With PET-OMat-S (machine-learned potential), we obtain for InMnAgS$_3$ (space group P1, triclinic) a compression modulus of 54 GPa.

With r2SCAN, we obtain for RbKAuSb (space group P21/m) a computed bandgap energy of 1.20 eV.

With HSE06, we obtain for PbMg$_2$S$_3$ (space group P$\bar{3}$m1, trigonal) a computed bandgap energy of 1.82 eV.

Calculations on Cd$_2$SrBaF$_8$ (space group Cm, monoclinic) with r2SCAN+D3(BJ) yield a direction-averaged optical dielectric constant of 2.332 and a n$_{avg}$ (long-wavelength limit, mean over directions) of 1.527.

With HSE06, we obtain for PbSbNO$_2$ (space group Ima2, orthorhombic) a ΔH$_f$ of -0.43 eV per atom.

Calculations on Fe$_2$Y$_2$BC (space group Imma, orthorhombic) with PBEsol yield a compression modulus of 85 GPa.

With r2SCAN+rVV10, we obtain for TlCsSe (space group P4/nmm, tetragonal) (remark: doubtful: it includes the strain energy of another functional's geometry) a ΔH$_f$ of -0.87 eV per atom.

Calculations on VMo$_3$ (space group Cmcm, orthorhombic) with r2SCAN yield an electron-phonon resistivity at 300 K of 5.6 uOhm cm.